Q: What does r2SCAN give for CoNiSi2 (space group Pmm2)?
A: The DOS near EF (about ±0.4 eV) is 0.275 states/eV per atom, the spin polarization near the Fermi level is -31.10 % and the max. atomic spin moment ms is 0.570 Bohr magnetons.

Task: estimate the PBEsol result for Bi2ScAlO6 (space group R3) (1 + 1 superlattice).
Answer: atomic volume 12.2 Å3/atom

Q: What does TPSS give for Al2GaInN6Sc2 (space group P4mm) (2/2 SL)?
A: The calculated VBM–CBM gap is 0.36 eV.

Task: estimate the PBEsol result for Se2Sr (space group I4/mmm).
Answer: me* 0.37 m_0

Task: estimate the PET-OMat-S (machine-learned potential) result for HfO4V (space group Cmmm) (1/1 SL).
Answer: atomic volume 11.5 Å3/atom

Task: estimate the SevenNet-l3i5 (machine-learned potential) result for HfN2Sc (space group P4/mmm) (1/1 SL).
Answer: atomic volume 11.5 Å3/atom

Task: estimate the PBE result for GeO4Si (space group I41md) (remark: doubtful: it includes the strain energy of another functional's geometry).
Answer: E_f -2.05 eV/atom

Q: What does PBE give for BaNi2AsP (space group Cmmm) (1 + 1 superlattice)?
A: The calculated VBM–CBM gap is 0.00 eV.

Q: What does PW91 give for Pb4Pd (space group Ccce)?
A: The DOS near EF (about ±0.4 eV) is 0.497 states/eV per atom.

Q: What does HSE06@PBE give for Cl8HfZr (space group P2) (1/1 SL)?
A: The calculated VBM–CBM gap is 5.21 eV.

Q: What does HSE06@PBE give for AsGa4P2Sb (space group I-4)?
A: The calculated VBM–CBM gap is 1.44 eV.

Q: What does PBEsol give for MnNi3Al2Zn2 (space group P4/mmm) (4 + 4 superlattice)?
A: The net magnetic moment μ is 0.29 μB per atom.

Task: estimate the r2SCAN result for Ti2MoWSe8 (space group P-6m2) (2 + 2 superlattice) (remark: doubtful: it includes the strain energy of another functional's geometry).
Answer: E_f -0.90 eV/atom

Q: What does PBEsol give for LuIr3B2 (space group P6/mmm)?
A: The calculated VBM–CBM gap is 0.00 eV.

Q: What does PBE+D3(BJ) give for a nanosheet of SSeW (bilayer, 180° twist, S above a hollow site) (remark: doubtful)?
A: The electron affinity (EA) is 3.27 eV.

Q: What does PBEsol give for Au2CuIn3PdSn (space group Pm) (2/2 SL)?
A: The calculated VBM–CBM gap is 0.00 eV.